Within r2SCAN, an additional germanium atom in the amorphous Ru46W28N26 matrix (atom relaxed after insertion at the largest voids, unweighted mean over sites) (remark: this method missed its lab check; a learned potential made the glass; other atoms move most in some hops; an estimate, as the glass settled further at some sites; single hops understate the barrier to diffusion) is found to have a saddle-point energy of the lowest-barrier hop relative to bulk Ge of 1.49 eV.